Formula & System & Theory & Remark & ⁷³Ge principal hyperfine coupling constant of smallest magnitude [MHz] & Intermediate-magnitude principal value of the ⁷³Ge hyperfine tensor [MHz] & ⁷³Ge principal hyperfine coupling constant (largest in magnitude) [MHz] \\
\hline
zinc-blende GeSi & vacant germanium site (Va$_{Ge}$), an ordered alloy, charge -2, spin 1, about D2d symmetry, nucleus: Ge with 4 Si at 2.40 to 2.42 Å, 6.37 Å from the atom with the most spin, mean of 4 alike & HSE06 & a lower, rearranged state exists; the state is in doubt; the isotropic part lacks core polarization & -1.58 & -1.64 & -2.95 \\